Ti8Ru5Ir (space group P1)
functional: r2SCAN meta-GGA
calculated bandgap: 0.00 eV

(110) ZrRhAu surface (space group I4mm), 12.1 Å film
functional: r2SCAN+SOC
calculated bandgap: 0.00 eV

YbHg2, (11-20) film, about 10 Å thick, with Mg for the outermost Hg
functional: HSE06 hybrid DFT
calculated bandgap: 0.00 eV

(11-20) MgY2GeO6 surface (space group R-3), 10.8 Å film
functional: DFT (PBEsol)
calculated bandgap: 3.39 eV